Calculated properties

| crystal | space group | theory | remark | total magnetic moment per atom [μ_B/atom] |
|---|---|---|---|---|
| CaLi₂Nb₄O₈ | No. 10 | DFT (r2SCAN) | - | 0.00 |
| GdAu3O6 | P31m | hybrid DFT (HSE06) | the magnetic order is undecided | 0.70 |
| CsTl3Sn4S6 | R3 | r²SCAN+rVV10 | - | 0.00 |
| FeSe | No. 119 | r²SCANh | the magnetic order is undecided | 0.00 |